Simulation summary

Task: estimate the r2SCAN+D3(BJ) result for In$_{4}$Te$_{2}$SeS [R3m].
Answer: theoretical largest spacing between adjacent energy levels near the Fermi level 0.603 eV and theoretical gap between the highest occupied and lowest unoccupied levels 0.603 eV